formula & case & method & remark & result \\
\hline
Zn-doped m-ZrO$_2$ (P21/c), 3.12 cat% Zn, with 1.56% compensating O vacancies & polar-phase (111) in-plane lattice, ε$_∥$ = +2%, this phase in its lowest-energy epitaxial orientation, single quasirandom Zr$_{31}$ZnO$_{63}$ supercell & r2SCAN & not checked against measurements & computed E$_g$ (counting any defect levels) 4.04 eV \\
wurtzite AlN with Be on 25% of the cation sites and Ge on 25% of the cation sites & stress-free, one quasi-random Al24Be12Ge12N48 cell & r²SCAN+rVV10 & the same calculation in HSE06 missed its lab check & computed E$_g$ (counting any defect levels) 3.21 eV \\
antipolar orthorhombic Pbca HfO$_2$ with a silicon cation fraction of 6.25% & polar-phase (001) in-plane lattice, ε$_∥$ = +1%, this phase in its lowest-energy epitaxial orientation, single quasirandom Hf$_{30}$Si$_2$O$_{64}$ supercell & LDA & not checked against measurements & computed E$_g$ (counting any defect levels) 3.75 eV \\
P42/nmc-phase Hf$_{0.5}$Zr$_{0.5}$O$_2$ whose cation sites are 6.25% Mg and whose O sites are 3.12% vacant, the vacancies compensating the dopant & polar-phase (001) in-plane lattice, ε$_∥$ = -2%, this phase in its lowest-energy epitaxial orientation, single quasirandom Hf$_{15}$Zr$_{15}$Mg$_2$O$_{62}$ supercell & r²SCAN+rVV10 & not checked against measurements; the tetragonal cell is distorted, and is tetragonal only on average & computed E$_g$ (counting any defect levels) 4.57 eV \\
Ti-doped polar orthorhombic HfO$_2$ (Pca2₁) with Ti on 6.25% of cation sites & polar-phase (111) in-plane lattice, ε$_∥$ = +1%, this phase in its lowest-energy epitaxial orientation, single quasirandom Hf$_{30}$Ti$_2$O$_{64}$ supercell & LDA & not checked against measurements & computed E$_g$ (counting any defect levels) 3.00 eV \\
antipolar orthorhombic Hf$_{0.5}$Zr$_{0.5}$O$_2$ (space group Pbca) in which gadolinium and gallium substitute for 3.12% and 3.12% of the cations, respectively, and 1.56% of the oxygen sites are left empty to compensate & unstressed, disorder represented by a single Hf$_{15}$Zr$_{15}$GdGaO$_{63}$ quasirandom cell & PBEsol & not checked against measurements; 4f levels left out & computed E$_g$ (counting any defect levels) 3.76 eV \\
rutile TiO$_2$ codoped with 2 Ta_Ti and 2 N_O per 8 f.u. & lowest in energy of the arrangements tried, cell shape and volume relaxed, space group P1 & HSE06 on r²SCAN+rVV10 geometries & not checked against measurements & computed E$_g$ 3.07 eV \\
TiO$_2$:Al,Ta (rutile, 1 Al_Ti + 1 Ta_Ti in 8 f.u.) & lowest-energy configuration found, (001) film under 0% biaxial strain, space group Cm & DD-PBE0 on r²SCAN+rVV10 geometries & not checked against measurements & computed E$_g$ 3.33 eV \\
monoclinic HfO$_2$, space group P21/c, with Y on 6.25% and Ta on 6.25% of cation sites & polar-phase (001) in-plane lattice, ε$_∥$ = -2%, this phase in its lowest-energy epitaxial orientation, single quasirandom Hf$_{28}$Y$_2$Ta$_2$O$_{64}$ supercell & HSE06 on r²SCAN+rVV10 geometries & not checked against measurements & computed E$_g$ (counting any defect levels) 5.34 eV \\
Ca-substituted ZnO in the layered hexagonal phase, kept flat, with Ca at 4.17% cation-site occupancy & unstressed, disorder represented by a single Zn$_{46}$Ca$_2$O$_{48}$ quasirandom cell & HSE06 on r²SCAN+rVV10 geometries & this method missed its lab check & computed E$_g$ (counting any defect levels) 2.78 eV \\
Sr-doped m-HfO$_2$ (P21/c), 6.25 cat% Sr, with 3.12% compensating O vacancies & unstressed, disorder represented by a single Hf$_{30}$Sr$_2$O$_{62}$ quasirandom cell & HSE06 on r²SCAN+rVV10 geometries & not checked against measurements & computed E$_g$ (counting any defect levels) 5.08 eV \\
ZrO$_2$:Sr (Pca2₁, 3.12% cation-site substitution, 1.56% of O sites vacant for charge balance) & polar-phase (111) in-plane lattice, ε$_∥$ = 0%, this phase in its lowest-energy epitaxial orientation, single quasirandom Zr$_{31}$SrO$_{63}$ supercell & HSE06 on r²SCAN+rVV10 geometries & not checked against measurements & computed E$_g$ (counting any defect levels) 5.07 eV \\
wurtzite GaN alloyed with Lu at 8.33% of the cation sites & (0001) layer, -1% biaxial strain, one quasi-random Ga$_{44}$Lu$_4$N$_{48}$ structure, lowest polarization-inversion path found with no constraint on the path, 48 formula units & HSE06 on r²SCAN+rVV10 geometries & - & computed E$_g$ (at the transition state) 3.17 eV \\
zinc blende AlN co-doped with 4.17% Li and 4.17% V on the cation sites & unstressed, disorder represented by a single Al$_{44}$Li$_2$V$_2$N$_{48}$ quasirandom cell & PBEsol & the same calculation in HSE06 missed its lab check; a structure has almost no gap, so the k-mesh may be too coarse & computed E$_g$ (counting any defect levels) 0.01 eV \\
HfO$_2$ in the tetragonal P42/nmc phase with 3.12% cerium substitution on the cation sublattice & unstressed, disorder represented by a single Hf$_{31}$CeO$_{64}$ quasirandom cell & PBEsol & not checked against measurements & computed E$_g$ (counting any defect levels) 2.47 eV \\
antipolar orthorhombic (Pbca) Hf0.5Zr0.5O2 with Gd on 6.25% of the cation sites, Ti on 3.12% of the cation sites and compensating vacancies on 1.56% of the O sites & stress-free, one quasi-random Zr15Hf14Gd2TiO63 cell & HSE06 on r²SCAN+rVV10 geometries & not checked against measurements; 4f levels left out & computed E$_g$ (counting any defect levels) 4.88 eV \\
K/Ta co-substituted Sr$_2$TiO$_4$ (Ruddlesden-Popper phase, 2 K replacing Sr and 2 Ta replacing Ti in 4 f.u.) & lowest-energy configuration in the search, zero-stress geometry, symmetry P4mm & DD-PBE0 on r²SCAN+rVV10 geometries & not checked against measurements & computed E$_g$ 3.58 eV \\
wurtzite ZnO alloyed with Ca at 25% of the cation sites & unstressed, disorder represented by a single Zn$_{36}$Ca$_{12}$O$_{48}$ quasirandom cell & HSE06 on r²SCAN+rVV10 geometries & this method missed its lab check & computed E$_g$ (counting any defect levels) 3.15 eV \\
wurtzite Al$_{0.83}$Sc$_{0.17}$N alloyed with La at 4.17% of the cation sites & unstressed, disorder represented by a single Al$_{38}$Sc$_8$La$_2$N$_{48}$ quasirandom cell & HSE06 on r²SCAN+rVV10 geometries & this method missed its lab check & computed E$_g$ (counting any defect levels) 4.41 eV \\
antipolar ZrO$_2$ (orthorhombic, Pbca, No. 61) with site occupancies of 3.12% Ga (cation) and 1.56% F (anion) & unstressed, disorder represented by a single Zr$_{31}$GaO$_{63}$F quasirandom cell & LDA & not checked against measurements & computed E$_g$ (counting any defect levels) 3.78 eV \\
Y,Ti-codoped polar orthorhombic (Pca2_1) HfO$_2$ with Y on 6.25% and Ti on 3.12% of the cation sites and compensating vacancies on 1.56% of the O sites & zero external stress, single Hf$_{29}$Y$_2$TiO$_{63}$ SQS cell, concerted ferroelectric switching by O migration across the cation layers via Pbcm & HSE06 on r²SCAN+rVV10 geometries & - & computed E$_g$ (at the transition state) 4.52 eV \\
layered hexagonal polymorph of AlN (kept unbuckled) with lanthanum on 8.33% of all metal sites (those of one basal plane filled before the adjacent plane is started) & Al$_{44}$La$_4$N$_{48}$ cell at its equilibrium lattice parameters & HSE06 on r²SCAN+rVV10 geometries & this method missed its lab check & computed E$_g$ (counting any defect levels) 3.16 eV \\
stack of MoSe2, MoSe2 and WSe2 (bottom to top) in AbA BcB AbA stacking & stacking listed bottom to top, anions in uppercase, layers strained to a common in-plane lattice constant & optB86b-vdW & not checked against measurements & computed E$_g$ 1.06 eV \\
wurtzite GaN with B on 4.17% of the cation sites & (0001) film at -3% biaxial strain, one quasi-random Ga46B2N48 cell, uniform polarization reversal through the layered hexagonal structure & HSE06 on r²SCAN+rVV10 geometries & - & computed E$_g$ (at the transition state) 2.93 eV \\
zirconium-doped HfO$_2$, orthorhombic, space group Pbcn (No. 60), 25% cation-site doping & unstressed, disorder represented by a single Hf$_{24}$Zr$_8$O$_{64}$ quasirandom cell & LDA & - & computed E$_g$ (counting any defect levels) 4.72 eV \\
TiO$_2$:C (rutile, 1 C_Ti in 8 f.u.) & stress-free, space group Cm & DD-PBE0 on r²SCAN+rVV10 geometries & not checked against measurements & computed E$_g$ 3.60 eV \\
Pca2₁ ZrO$_2$ with Y on 6.25% and Ta on 6.25% of the cation sites & (001) layer, 0% biaxial strain, one quasi-random Zr$_{28}$Y$_2$Ta$_2$O$_{64}$ structure, lowest polarization-inversion path found with no constraint on the path, 32 formula units & HSE06 on r²SCAN+rVV10 geometries & - & computed E$_g$ (at the transition state) 5.48 eV \\
AbA BcB AbA BcB AbA polytype of 5-layer WSe$_2$ & bottom-up stacking notation, uppercase anions & HSE06 on r²SCAN+rVV10 geometries & not checked against measurements & computed E$_g$ 1.64 eV \\
wurtzite AlN with Ca on 8.33% of the cation sites and Sn on 8.33% of the cation sites & stress-free, one quasi-random Al40Ca4Sn4N48 cell & r²SCAN+rVV10 & the same calculation in HSE06 missed its lab check & computed E$_g$ (counting any defect levels) 2.45 eV \\
perovskite SrTiO3 with 5 Hf for Ti in 8 formula units & one quasi-random cell, stress-free, space group P1 & DD-PBE0 on r²SCAN+rVV10 geometries & not checked against measurements & computed E$_g$ 4.55 eV \\
the 180° domain wall on (10-10) in wurtzite ZnO & the zigzag inversion boundary IDB*, at +1% biaxial strain across the polar axis & r²SCAN+rVV10 & not checked against measurements; small changes of the gap are unreliable & computed E$_g$ (of a single domain, on the supercell's k-mesh) 1.22 eV; computed E$_g$ (with the walls, on the supercell's k-mesh) 1.21 eV; valence-band offset relative to a single domain 0.03 eV; E$_c$ − E$_c$(single domain) 0.02 eV \\
wurtzite AlN, 180° domain wall, (11$\bar{2}$0) wall plane & armchair inversion domain boundary, -1% biaxial strain perpendicular to the c axis & r²SCAN+rVV10 & not checked against measurements; small changes of the gap are unreliable & computed E$_g$ (of a single domain, on the supercell's k-mesh) 5.11 eV; computed E$_g$ (with the walls, on the supercell's k-mesh) 4.97 eV; valence-band offset relative to a single domain 0.12 eV; E$_c$ − E$_c$(single domain) -0.02 eV \\